An O atom (bonded to 2 In, 1 Ga and 1 Zn; 3.64 Å from the defect) at an O vacancy holding two H (charge +2; as one H on metal and a hydroxyl; the missing O was bonded to 1 In, 1 Ga and 1 Zn; nearest metals In at 2.0 Å, Ga at 2.0 Å, Zn at 2.5 Å, Zn at 2.9 Å and Ga at 2.9 Å) in amorphous InGaZnO₄ cooled from the melt at 3 K/ps was studied in LAK on r2SCAN geometries (remark: such values missed their lab check; a learned potential made the glass; the sign means little, as η is near 1), where its quadrupole coupling C_Q of ¹⁷O equals -2.02 MHz.